Computed values

Calculations on BiHgNa [#216] with DFT-PBEsol yield a bulk resistivity at room temperature of 19.2 micro-ohm cm.

Calculations on ThYLa6 [#123] with DFT-r2SCAN yield a largest local moment of 0.58 μ_B.

Calculations on ScMg2SbO6 [#146] with G0W0 with spin-orbit coupling yield a calculated E_gap of 6.35 eV.

Calculations on GaHgF4 [#2] with DFT-r2SCAN yield a net magnetization of 0.00 μ_B/atom.

With r2SCAN+rVV10 with independent particles and HSE06's gap, at 589 nm, we obtain for TcOF5 [#33] a Δn at 589 nm (for hν < direct E_g) of 0.098 and a n at 589 nm (for ħω < direct E_g) of 2.05.

Calculations on ordered Hg0.25Cd0.75Se [#12] (gap: HSE06, wavelength: 589, thickness: 500) with r2SCAN+rVV10 with independent particles and HSE06's gap yield an ion-clamped dielectric constant within the independent-particle approximation (IPA) of 7.73.

Calculations on Ba4Sb2O [I4mm] with G₀W₀@r2SCAN (with r2SCAN's spin-orbit coupling added) yield a calculated lowest direct G₀W₀ quasiparticle gap including SOC of 1.38 eV and a calculated energy difference between the lowest direct and fundamental quasiparticle gaps (G₀W₀ including spin–orbit coupling) of 0.00 eV.

With r2SCAN+rVV10, we obtain for Pb2RbIO6 [#146] a net magnetization of 0.00 μ_B/atom.

With DFT-HSE06, we obtain for CaSr4BaO6 [#12] a net magnetization of 0.00 μ_B/atom.

With r2SCAN+rVV10, we obtain for SrPtSn [Pnma] a net magnetization of 0.00 μ_B/atom.

With PBEsol, quasi-harmonic to first order, we obtain for Co3GdB2 [#191] an α_c (300 K, PBEsol) of 16.4 ppm/K.

With r2SCAN+D4, we obtain for WMoSe4 [Pmm2] a calculated Kane energy E_P of the lowest direct interband transition of 2.42 eV and a calculated offset of the absorption edge above E_g of 0.19 eV.